HoCo3Cu2 [P6/mmm], (10-11) surface, ending in half a plane of Co over Cu by r2SCAN => E_vac − E_F 4.2 eV
TmMo6Se8 Chevrel phase(10-11), outermost layer half a plane of Tm, subsurface Se by r2SCAN => E_vac − E_F 4.8 eV
MoAl5(0001) [P321], outermost layer 3 Al, subsurface MoAl2, 3 Al and Al by r2SCAN => E_vac − E_F 4.3 eV
HoCo2Si2 [I4/mmm], (001) surface, ending in half a plane of Ho over Si by r2SCAN => E_vac − E_F 2.8 eV
Ba5Sn3(101) [I4/mcm], outermost layer Ba, subsurface Sn, Ba, Sn, Ba and Sn by r2SCAN => E_vac − E_F 2.8 eV
ZrSi2-type HfGe2(001), outermost layer half a plane of HfGe2, subsurface HfGe2 by r2SCAN => E_vac − E_F 4.4 eV
YZnSn(10-14) [P63/mmc], outermost layer Zn, subsurface Sn by r2SCAN => E_vac − E_F 4.2 eV
D023 MnPd3(001) [I4/mmm], outermost layer MnPd, subsurface 2 Pd by r2SCAN => E_vac − E_F 4.5 eV